Mg at the Σ9 (221)[1-10] symmetric tilt grain boundary in bcc Mo, one solute atom per 0.89 nm²
functional: r2SCAN meta-GGA
remark: this method missed its lab check
lowest segregation energy, referenced to a substitutional site in bulk Mo (negative values favour segregation): -0.93 eV

Si at the Mo/TaN coincidence phase boundary, (110) plane of Mo against the Ta-terminated (0001) plane of WC-type TaN, one solute atom per 1.05 nm², matched at 15:14 surface cells, rotated by 0.4°, TaN strained by 1.4% and -0.7%
functional: RPBE
remark: not checked against measurements; an idealized interface, with no sites tried inside the TaN
lowest segregation energy, referenced to a substitutional site in bulk Mo (negative values favour segregation): -0.35 eV

rhenium at the coincidence-lattice interface of molybdenum (110) with the titanium-terminated (111) face of TiN, one solute atom per 0.98 nm², matched at 14:13 surface cells, rotated by 0.8°, TiN strained by 0.2% and -2.7%
functional: DFT (PBEsol)
remark: not checked against measurements; an idealized interface, with no sites tried inside the TiN
lowest segregation energy, referenced to a substitutional site in bulk Mo (negative values favour segregation): -0.30 eV